DFT results

near-interfacial V_O defect with one N atom added, a-HfO2 on a-SiO2 (depth in a-HfO2 = 2.7 Å, relative to interface 1) was studied in HSE06 hybrid DFT (remark: one site in one model; includes a wider rearrangement of the stack; a lower structure may be missing; the defect moves or rebonds away from this site; not checked against measurements), where its energy required to remove the N atom to a free neutral atom at fixed defect charge +2 equals 1.39 eV.